First-principles data

Crystal, Space group, System, Functional, Remark, Result
CaLaN4, C2, "Hf substituting for Ca, 1 in 4", r2SCAN, -, density of states within about 0.4 eV of the Fermi level 0.484 states/eV per atom
Co1 Fe15, No. 221, "He_i⁰, 32-atom simulation cell", PBEsol, -, density of states within about 0.4 eV of the Fermi level 0.886 states/eV per atom; spin polarisation near the Fermi level 24.84 %; net spin moment of the cell 69.75 μB; largest spin moment on one atom 2.357 μB
Ba1 Mn2 O5 Sr1, No. 123, -, N12, not the ground state, density of states within about 0.4 eV of the Fermi level 0.344 states/eV per atom; spin polarisation near the Fermi level 6.83 %; largest spin moment on one atom 3.334 μB
Zr2Si, I4/mcm, "Na substituting for Si, 1 in 8", WC, -, density of states within about 0.4 eV of the Fermi level 0.693 states/eV per atom
Co1 O6 Rh1 Sr1, No. 149, "Rh_i⁰, 27-atom simulation cell", PBEsol, -, density of states within about 0.4 eV of the Fermi level 0.631 states/eV per atom; spin polarisation near the Fermi level -13.47 %; net spin moment of the cell 2.501 μB; largest spin moment on one atom 0.418 μB
Al6 Co2 Ni3 Rh1, No. 123, "V_Ni⁰ (site 1 of 2), 48-atom simulation cell", BEEF-vdW, -, density of states within about 0.4 eV of the Fermi level 0.441 states/eV per atom; spin polarisation near the Fermi level 6.98 %; net spin moment of the cell 4.511 μB; largest spin moment on one atom 0.573 μB
Pd2Si, P31m, "Ni substituting for Pd (4-fold site), 1 in 18", r2SCAN, -, density of states within about 0.4 eV of the Fermi level 0.220 states/eV per atom
Al3 Cu8 Ru1, No. 156, "Au_Cu (site 1 of 8), doped with 12.5% gold", r2SCAN+SOC, -, density of states within about 0.4 eV of the Fermi level 0.382 states/eV per atom
C1 Hf1 N1 Zr1, No. 156, -, r2SCAN, -, density of states within about 0.4 eV of the Fermi level 0.237 states/eV per atom
Pt5PdCo6, Immm, -, PBEsol, -, density of states within about 0.4 eV of the Fermi level 1.178 states/eV per atom; spin polarisation near the Fermi level -57.27 %; largest spin moment on one atom 1.882 μB
Au5 In1, No. 155, "Sn_In, substitution level 1/4", optB88-vdW, doubtful, density of states within about 0.4 eV of the Fermi level 0.341 states/eV per atom
CaMnIn4Se8, R3m, -, HSE06, -, density of states within about 0.4 eV of the Fermi level 0.092 states/eV per atom; spin polarisation near the Fermi level 95.47 %; largest spin moment on one atom 4.507 μB
Ag4 Al8 Ca1 Si1, No. 99, "Si_Ag⁰ (site 4 of 4), 28-atom simulation cell", SG4, -, density of states within about 0.4 eV of the Fermi level 0.293 states/eV per atom
TaWS2Se2, -, "neutral Se vacancy (next to 1 Ta and 2 W) in a sheet, 36-atom cell", MS-PBEl, -, density of states within about 0.4 eV of the Fermi level 0.388 states/eV per atom
InAl5, P4/mmm, "Ge substituting for Al (site 1 of 3), 1 in 20", PBEsol, -, density of states within about 0.4 eV of the Fermi level 0.425 states/eV per atom
Ti5NbC3N3, P3m1, "neutral Ti-on-Nb antisite, 48-atom cell", r2SCAN+D3(BJ), -, density of states within about 0.4 eV of the Fermi level 0.325 states/eV per atom
Si1 Ti3, No. 223, "Nb_Ti, substitution level 1/24", r2SCAN, -, density of states within about 0.4 eV of the Fermi level 1.324 states/eV per atom
C2 Hf4 In1 Mg1, No. 187, "Hg_In, substitution level 1/4", HISS, -, density of states within about 0.4 eV of the Fermi level 0.353 states/eV per atom
Ag1 Bi2 Pt1, No. 164, "Mg_Bi, substitution level 1/18", GAM, -, density of states within about 0.4 eV of the Fermi level 0.357 states/eV per atom
Au4 La2 Li1 Mg1 Zn4, No. 12, -, r2SCAN, -, density of states within about 0.4 eV of the Fermi level 0.530 states/eV per atom; shear modulus (Hill average) 13.92 GPa; Young's modulus (Hill average) 39.48 GPa; energy of mixing from MgLaAu2Zn2 and LiLaAu2Zn2 in the P-3m1 structure 1.823 meV/atom; Poisson's ratio (Hill average) 0.418; longitudinal speed of sound in a polycrystal 3.261 km/s
Mo2 Ta1, No. 123, "V_Mo⁰ (next to 10 Mo and 4 Ta), 24-atom simulation cell", LDA, -, density of states within about 0.4 eV of the Fermi level 0.701 states/eV per atom
Ba1 Ni3, No. 194, -, HSE06, -, density of states within about 0.4 eV of the Fermi level 0.519 states/eV per atom
Cu2 P1 S4, No. 121, "Se_P, substitution level 1/8", HSE06, doubtful: it relaxed to a cell whose proportions differ from the given one's by over 8%, density of states within about 0.4 eV of the Fermi level 0.510 states/eV per atom
CrAu5, Cmmm, "neutral Cr-on-Au antisite (site 2 of 3), 24-atom cell", PBEsol, -, density of states within about 0.4 eV of the Fermi level 0.524 states/eV per atom; spin polarisation near the Fermi level 9.71 %; net spin moment of the cell 4.117 μB; largest spin moment on one atom 3.749 μB